Compound	System	Functional	Remark	Result
thermal ALD of Ni2Al3 on Al-terminated Ni2Al3(10-11) from Ni(dmap)2, then Al(C2H5)3	doses: 10 Pa for 2 s then 100 Pa for 10 s, with 5 s purges, dmap: 1-dimethylamino-2-propoxide	a mean-field microkinetic model on RPBE//rev-vdW-DF2 (worse than guessing on published processes)	this model missed its lab check; growth from the precursor alone may be false; the precursor already loosens a ligand as it lands; the model has no sink for the precursor's carbon, so any that stays limits growth; saturation is unsure, as dense layers rebuild the surface; growth, with solid Al2O3 favoured; the amount may depend on the film's assumed reach; the co-reactant alone keeps depositing its own metal	net Al growth per cycle (200 °C) 2.8 atoms/nm²; net Ni growth per cycle (200 °C) 2.0 atoms/nm²
thermal ALD of CuAl2 on Al/Cu-terminated θ-CuAl2(101) from Cu(dmap)2, then Al(CH3)3, then H2	doses: 10 Pa for 2 s then 100 Pa for 10 s then 100 Pa for 10 s, with 5 s purges, dmap: 1-dimethylamino-2-propoxide	a mean-field microkinetic model on rev-vdW-DF2 (worse than guessing on published processes)	this model missed its lab check; the precursor already loosens a ligand as it lands; the model has no sink for the precursor's carbon, so any that stays limits growth; saturation is unsure, as dense layers rebuild the surface; self-limited growth, off the film's composition, with solid Al2O3 favoured; the amount may depend on the film's assumed reach; not yet steady	net Al growth per cycle (300 °C) 0.36 atoms/nm²; net Cu growth per cycle (300 °C) 0.82 atoms/nm²